Task: estimate the RPBE ΔSCF on r2SCAN+rVV10 geometries result for a surface Mo atom (bonded to O and 10 Mo, and to O and C of the adsorbate; 1.2 Å below the adsorbate-free surface's top heavy atom; one of 2 alike) beside intact adsorbed CoCp(CO)2 on Mo(110)-(2×1)-O (θ = 1/2, 3-fold hollow sites) (coverage 0.89 per nm²) (remark: its lab check passed, but had no case like this).
Answer: core-level Mo 3d5/2 binding energy (from the Fermi level, calibrated to one measured line) 228.14 eV and core-level Mo 3d5/2 binding-energy shift (relative to the substrate's own line) 0.25 eV